{"formula": "gaseous SiH2(NEt2)2", "case": "name: bis(diethylamino)silane (BDEAS)", "xc": "G0W0@ωB97X-D3(BJ)//ωB97X-D3(BJ)", "binding energy of occupied level 13, counted from the highest, with levels of like energy grouped [eV]": 16.0, "binding energy of occupied level 14, counted from the highest, with levels of like energy grouped [eV]": 16.5, "binding energy of occupied level 15, counted from the highest, with levels of like energy grouped [eV]": 17.5, "binding energy of occupied level 16, counted from the highest, with levels of like energy grouped [eV]": 19.0, "binding energy of occupied level 17, counted from the highest, with levels of like energy grouped [eV]": 19.6}